Relaxed structures from a DFT study of the reaction WF5* → WF4* + F* (further dissociation; following WF6 → WF5* + F*; the grafted W is bonded to three O of the surface) on bare α-Al2O3(0001)

They can include metastable forms and reference structures, such as a clean host or a free molecule. Learned potentials proposed many of the starting structures, and made any amorphous part.

A slab (Al56F6O84W), relaxed in r2SCAN+rVV10 with the first 35 atoms held:
147
Lattice="12.5758 0 0 -6.2879 10.891 0 0 0 22.5" pbc="T T F"
Al 0.001 0 6
Al 8.085 1.556 6
Al 3.594 3.112 6
Al -0.897 4.668 6
Al 7.187 6.224 6
Al 2.696 7.78 6
Al -1.796 9.335 6
O 11.002 0.59 6.137
O 1.299 1.069 6.137
O 3.871 1.453 6.137
O 6.511 2.146 6.137
O 9.383 2.625 6.137
O -0.621 3.009 6.137
O 2.019 3.702 6.137
O 4.892 4.181 6.137
O 7.464 4.565 6.137
O -2.472 5.258 6.137
O 0.401 5.737 6.137
O 2.972 6.121 6.137
O 5.612 6.814 6.137
O -4.091 7.293 6.137
O -1.519 7.677 6.137
O 1.121 8.369 6.137
O 3.994 8.848 6.137
O 6.565 9.233 6.137
O -3.37 9.925 6.137
O -0.498 10.404 6.137
O 2.074 10.789 6.137
Al 5.391 1.038 7.002
Al 0.899 2.594 7.002
Al 8.984 4.149 7.002
Al 4.492 5.705 7.002
Al 0.001 7.261 7.002
Al -4.491 8.817 7.002
Al 3.594 10.373 7.002
Al 2.702 0.515 7.283
Al 10.781 2.076 7.272
Al 6.284 3.636 7.277
Al 1.799 5.187 7.287
Al -2.696 6.749 7.284
Al 5.394 8.292 7.285
Al 0.895 9.848 7.284
O 4.288 0.059 8.278
O 6.794 0.547 8.272
O 9.597 0.934 8.293
O -0.217 1.615 8.288
O 2.295 2.106 8.288
O 5.102 2.487 8.273
O 7.861 3.181 8.259
O 10.386 3.669 8.288
O 0.609 4.04 8.284
O 3.381 4.731 8.271
O 5.889 5.233 8.271
O 8.7 5.6 8.276
O -1.116 6.288 8.281
O 1.401 6.784 8.289
O 4.199 7.159 8.277
O 6.975 7.842 8.27
O -3.082 8.339 8.282
O -0.283 8.71 8.288
O 2.478 9.403 8.296
O 4.986 9.905 8.282
O -4.764 10.276 8.271
Al 8.053 1.56 9.12
Al -6.263 10.877 9.123
Al 3.6 3.114 9.164
Al -0.897 4.686 9.157
Al 7.175 6.235 9.179
Al 2.7 7.771 9.186
Al -1.793 9.334 9.197
Al 5.367 1.019 9.593
Al 0.941 2.586 9.619
Al 8.951 4.208 9.58
Al 4.494 5.708 9.586
Al 0.004 7.269 9.602
Al -4.454 8.795 9.627
Al 3.588 10.338 9.604
O 6.678 2.021 10.438
O 9.139 2.532 10.396
O 2.224 3.603 10.443
O 7.448 4.786 10.445
O 8.316 7.154 10.447
O 6.554 9.427 10.394
O 8.416 0.134 10.532
O 11.2 0.506 10.499
O 1.069 0.974 10.535
O 3.871 1.653 10.468
O -0.61 3.194 10.469
O 4.711 4.088 10.468
O -2.281 5.09 10.514
O 0.217 5.621 10.469
O 2.985 6.319 10.488
O 5.779 6.703 10.468
O -1.5 7.867 10.493
O 1.31 8.266 10.492
O 3.818 8.735 10.475
O -3.169 9.83 10.461
O -0.657 10.31 10.498
Al 10.691 2.117 11.062
Al 6.291 3.658 11.439
Al 1.802 5.165 11.459
Al -2.713 6.747 11.524
Al 5.41 8.272 11.487
Al 0.906 9.844 11.512
Al 2.691 0.511 11.552
Al 8.033 1.57 11.686
Al 3.607 3.085 11.721
Al -6.179 10.721 11.66
Al -0.851 4.654 11.754
Al 7.206 6.262 11.771
Al 2.703 7.789 11.771
Al -1.834 9.315 11.791
O 7.707 3.086 12.508
O 2.48 2.016 12.604
O 5.142 2.689 12.59
O 10.533 3.431 12.616
O 0.64 4.175 12.575
O 3.188 4.6 12.648
O 6.071 5.125 12.616
O 8.711 5.761 12.635
O -1.29 6.141 12.649
O 1.564 6.665 12.616
O 4.217 7.358 12.644
O 6.827 7.804 12.562
O -2.968 8.221 12.599
O -0.271 8.906 12.639
O 2.34 9.338 12.643
O 5.173 9.844 12.57
O -4.754 10.426 12.61
O -2.167 10.862 12.646
O 7.016 0.473 12.66
O 9.811 1.234 12.678
Al 5.413 1.037 12.823
Al 4.489 5.692 12.816
Al -0.014 7.244 12.833
Al 8.89 4.149 13.092
Al 3.637 10.327 13.109
Al -4.485 8.801 13.294
Al 1.391 2.948 13.533
O -0.194 1.705 13.611
W 10.815 2.165 14.227
F 10.223 0.17 14.697
F 9.111 3.313 14.652
F -1.034 3.784 14.782
F -4.516 8.791 14.952
F 1.661 3.143 15.145
F 10.81 1.939 16.047

A slab (Al56F6O84W), relaxed in r2SCAN+rVV10 with the first 35 atoms held:
147
Lattice="12.5758 0 0 -6.2879 10.891 0 0 0 22.5" pbc="T T F"
Al 0.001 0 6
Al 8.085 1.556 6
Al 3.594 3.112 6
Al -0.897 4.668 6
Al 7.187 6.224 6
Al 2.696 7.78 6
Al -1.796 9.335 6
O 11.002 0.59 6.137
O 1.299 1.069 6.137
O 3.871 1.453 6.137
O 6.511 2.146 6.137
O 9.383 2.625 6.137
O -0.621 3.009 6.137
O 2.019 3.702 6.137
O 4.892 4.181 6.137
O 7.464 4.565 6.137
O -2.472 5.258 6.137
O 0.401 5.737 6.137
O 2.972 6.121 6.137
O 5.612 6.814 6.137
O -4.091 7.293 6.137
O -1.519 7.677 6.137
O 1.121 8.369 6.137
O 3.994 8.848 6.137
O 6.565 9.233 6.137
O -3.37 9.925 6.137
O -0.498 10.404 6.137
O 2.074 10.788 6.137
Al 5.39 1.038 7.002
Al 0.899 2.594 7.002
Al 8.984 4.149 7.002
Al 4.492 5.705 7.002
Al 0.001 7.261 7.002
Al -4.49 8.817 7.002
Al 3.594 10.373 7.002
Al 2.703 0.516 7.286
Al 10.781 2.074 7.274
Al 6.285 3.632 7.276
Al 1.798 5.186 7.282
Al -2.694 6.748 7.282
Al 5.392 8.296 7.288
Al 0.894 9.851 7.282
O 4.28 0.052 8.279
O 6.794 0.545 8.265
O 9.599 0.932 8.289
O -0.215 1.612 8.296
O 2.288 2.106 8.279
O 5.102 2.493 8.265
O 7.864 3.188 8.251
O 10.385 3.672 8.278
O 0.611 4.042 8.279
O 3.386 4.732 8.267
O 5.892 5.237 8.277
O 8.699 5.611 8.286
O -1.119 6.287 8.273
O 1.406 6.78 8.285
O 4.203 7.158 8.281
O 6.975 7.849 8.288
O -3.087 8.339 8.288
O -0.285 8.701 8.28
O 2.482 9.4 8.288
O 4.995 9.902 8.299
O -4.768 10.273 8.288
Al 8.052 1.563 9.126
Al 3.596 3.108 9.14
Al -0.9 4.681 9.146
Al 7.178 6.237 9.186
Al 2.697 7.776 9.177
Al -1.791 9.331 9.199
Al -6.262 10.884 9.165
Al 5.377 1.009 9.624
Al 0.943 2.581 9.626
Al 8.947 4.198 9.579
Al 4.509 5.705 9.579
Al 0 7.278 9.589
Al -4.464 8.812 9.609
Al 3.582 10.343 9.603
O 3.85 1.655 10.418
O 6.695 2.031 10.404
O 9.136 2.537 10.378
O 2.24 3.61 10.428
O 0.21 5.624 10.439
O 8.413 0.125 10.515
O 11.2 0.511 10.506
O -0.611 3.196 10.455
O 4.713 4.104 10.49
O 7.45 4.792 10.453
O -2.28 5.09 10.505
O 3.001 6.298 10.489
O 5.789 6.71 10.481
O 8.317 7.182 10.496
O -1.504 7.854 10.492
O 1.314 8.25 10.481
O 3.817 8.728 10.469
O 6.576 9.446 10.475
O -3.195 9.809 10.505
O -0.664 10.269 10.455
O 1.077 0.984 10.561
Al 10.672 2.123 11.065
Al 1.778 5.175 11.357
Al 6.299 3.606 11.465
Al -2.672 6.711 11.503
Al 5.39 8.287 11.481
Al 0.891 9.868 11.525
Al 2.728 0.555 11.589
Al 7.992 1.546 11.707
Al 3.69 3.016 11.677
Al -0.831 4.623 11.748
Al -6.234 10.843 11.749
Al 7.208 6.201 11.771
Al 2.699 7.785 11.761
Al -1.778 9.368 11.79
O 5.177 2.626 12.54
O 7.729 3.088 12.512
O 0.683 4.202 12.536
O 4.157 0.01 12.606
O 6.96 0.456 12.612
O 9.74 1.218 12.633
O 2.502 2.064 12.628
O 10.556 3.41 12.577
O 6.068 5.102 12.63
O 8.731 5.74 12.646
O -1.271 6.116 12.641
O 1.585 6.634 12.591
O 4.215 7.326 12.629
O 6.808 7.751 12.622
O -2.887 8.203 12.643
O -0.258 8.88 12.632
O 2.322 9.308 12.633
O 5.141 9.816 12.58
O 3.179 4.529 12.731
O -4.761 10.463 12.667
Al 4.484 5.66 12.789
Al 0.008 7.223 12.811
Al -4.454 8.803 12.829
Al 8.93 4.115 13.105
Al 3.587 10.333 13.083
Al 5.419 1.044 13.286
O -0.346 1.41 13.258
Al 1.87 3.409 13.51
W 10.898 2.077 14.137
F 9.229 3.253 14.649
F 10.121 0.166 14.675
F -0.833 3.639 14.656
F 5.451 1.104 14.943
F 1.841 3.438 15.151
F 11.19 1.765 15.925
